First-principles data

Compound; Case; Theory; Remark; Mean polar displacement Δ_Ti along a [Å]; Average polar displacement of Ti along b [Å]; Average polar displacement of Ti along c [Å]; Ionic polarisation using formal charges [μC cm⁻²]
TiO₂ in the rutile structure with Al on 2 of the Ti sites and 1 O site left vacant in 8 formula units; film orientation: (101), biaxial strain: +2%, space group: P1, configuration: lowest in energy found, axes: ideal rutile cell; DFT-LDA; "not checked against measurements; undoped rutile TiO2 comes out much too soft; includes local shifts around the defects"; 0.046; 0.045; 0.042; 14.2